First-principles data

With MACE-MPA-0 (machine-learned potential), we obtain for KHTe (space group P2₁/m) a formation energy of -0.56 eV per atom.
Calculations on ordered Au₅Sn₀.₅Ge₀.₅ (space group P1̄) with PET-OMAD-S (machine-learned potential) yield a shear modulus (Hill average) of 8.22 GPa, a Young's modulus (Hill average) of 24.16 GPa, a highest zone-centre vibration of the computed cell of 137.9 cm⁻¹, an energy of mixing from Au5Ge and Au5Sn in the C2/m structure of 0.747 meV/atom, a Poisson's ratio (Hill average) of 0.470 and a longitudinal speed of sound in a polycrystal of 2.899 km/s.
With hybrid DFT (HSE06), we obtain for YCuSn (space group P63mc) a lowest optical phonon at the zone centre (negative if imaginary) of 100.6 cm⁻¹.
With r²SCAN+D3(BJ)+SOC, we obtain for 1T-vanadium ditelluride (+6.75% shear, axes [11̄00] and [112̄0]) a density of states within about 0.2 eV of the Fermi level of 0.489 states/eV per atom, a largest spin moment on one atom of 1.608 μB and a largest orbital moment on one atom, in size of 0.025 μB.
With DFT (r2SCAN), we obtain for PdPtTi₆ (space group Pm3̄) a theoretical band gap of 0.00 eV.
With PBEsol+D3(BJ), we obtain for antifluorite lithium telluride (-1.5% equibiaxial strain in (001)) a lowest optical phonon at the zone centre (negative if imaginary) of 299.7 cm⁻¹.
With MACE-MPA-0 (machine-learned potential), we obtain for BaCaY4O8 (space group F-43m) a shear modulus (Hill average) of 38.61 GPa, a Young's modulus (Hill average) of 103.4 GPa, a highest zone-centre vibration of the computed cell of 539.7 cm⁻¹, an energy of mixing from BaY2O4 and CaY2O4 in the Fd-3m structure of 5.917 meV/atom, a Poisson's ratio (Hill average) of 0.339 and a longitudinal speed of sound in a polycrystal of 5.898 km/s.
With GAM, we obtain for Ga₄HgZnAg₂La₂ (space group C222) a density of states within about 0.4 eV of the Fermi level of 0.549 states/eV per atom and an energy of mixing from LaAgZnGa2 and LaAgHgGa2 in the I-4m2 structure of 0.558 meV/atom.
With HSE06+D3, we obtain for PNO₂F₆ (space group C2/m) a theoretical band gap of 5.73 eV.
Calculations on Fe4Pt5 (space group I4/mmm) with r²SCAN+rVV10 yield a formation energy of -0.24 eV per atom.
With hybrid DFT (HSE06), we obtain for Al₃BP₃Sb (space group P3m1) a theoretical band gap of 0.00 eV.
Calculations on Cs₂H₆GeO₆ (space group R3̄) with DFT-PBEsol (remark: doubtful) yield a hole mass (harmonic mean over directions) of 5.184 m_e.